Calculated properties

According to r²SCAN, P substituting for O (site 1 of 3) in Ba5Ta4O15 (P-3m1) (1 in 15) has a lattice constant c of 12.07 Å, a mean distance from the doped site to its 2 nearest neighbours of 2.480 Å and a change in volume per atom of 5.628 %.
At the r²SCAN level, a neutral Sr vacancy (VSr) (12-fold site) in Ruddlesden-Popper Sr3Mn2O7 (48-atom cell, from the pure elements) (remark: not the ground state) shows a formation energy of 9.88 eV.